First-principles data

Crystal, Symmetry, Theory, D(E) averaged from about 0.4 eV below to about 0.4 eV above EF [states/eV per atom]
Ta2RhAl3, P63/mmc, rev-vdW-DF2, 0.583